MgHfN2 in I41/amd
functional: full matrix elements in PBEsol, on HSE06's bands
electron mobility from full matrix elements: 490 cm²/(V s)

NiO4Te in P2/c
functional: r2SCAN+U
volume: 10.8 Å³ per atom

LiBeBO3 in P21/c
functional: PBE0
computed band gap: 9.03 eV

Co2Ga3 in P-3m1
functional: DFT-LDA
bulk modulus: 171 GPa

Cu2HgS2SnTe2 in C2
functional: r2SCAN+rVV10
net magnetic moment: 0.00 μB per atom

Sr3Ga2O6 in I4/mmm
functional: derived from AMSET without the carriers' screening of phonons (r2SCAN's bands fitted to HSE06's, with spin-orbit coupling), and from the phonons' Boltzmann equation (r2SCAN)
peak figure of merit with electrons at 900 K for the lattice scaled from 300 K: 0.080

AuMg2Pd3 (111) in P4/mmm
functional: r²SCAN
work function: 4.37 eV

FNbO7Ta2 in Cmmm
functional: HSE
computed band gap: 3.22 eV

GeO4Ti in P-42_1m
functional: HSE
computed least direct gap: 3.26 eV
computed band gap with spin-orbit coupling: 3.26 eV

LiScW2O8 in C2/c, (010) surface
functional: r2SCAN+rVV10
ionization potential: 7.98 eV

Ge2MgN2Sr2 in P2_1/m
functional: r²SCAN
net magnetic moment: 0.00 μB per atom

silicon monotelluride in Cmc2_1
functional: HSE
computed least direct gap: 1.12 eV

MgO6Tb2Ti in P2_1/c
functional: r²SCAN
density: 7.12 g/cm³
energy above competing phases: -8 meV/atom

Hf2Pd in I4/mmm
functional: r²SCAN
density: 13.37 g/cm³
energy above competing phases: -47 meV/atom
cohesive energy: 6.18 eV/atom
states at Fermi level: 0.57 per eV per atom

AgZnInTe3 in I-42d
functional: HSE
computed band gap: 1.23 eV

CoHf2N2 in I4/mmm, compare: mixture
functional: GGA-PBEsol
volume in PBEsol: 11.40 Å³ per atom
formation energy in PBEsol: -1.533 eV per atom
largest moment on an atom in PBEsol: 0.00 μB

CsLiZnS2 in I-4m2
functional: strained cells' levels (r2SCAN, without spin-orbit coupling)
electrons' deformation potential: 3.8 eV

NaO6SbSrZr in F-43m
functional: HSE
computed least direct gap: 5.48 eV

phosphorus in Pm-3m
functional: r2SCAN+rVV10
net magnetic moment: 0.00 μB per atom

CsNaTe in P4/nmm
functional: HSE06+D3
formation energy: -1.21 eV per atom

Co7Fe9 in Pm-3m
functional: phonons alone in PBEsol, with the spins held in order, at 300 K
phonon-limited mean free path of electrons at 300 K: 58.5 nm
phonon-limited resistivity at 300 K: 2.39 μΩ cm

CaLaMnO6W in Pc
functional: r2SCAN+U
largest atomic moment: 4.16 μB
magnetisation: 0.00 T
lead of parallel spins over the best other order: -27.7 meV per magnetic atom

As2Se2Te in R-3m
functional: r2SCAN+rVV10
formation energy: -0.02 eV per atom

SrIn2O4 in Fd-3m
functional: r²SCAN
lattice thermal conductivity in its best direction at 300 K by the Boltzmann equation in r2SCAN: 9.71 W/(m K)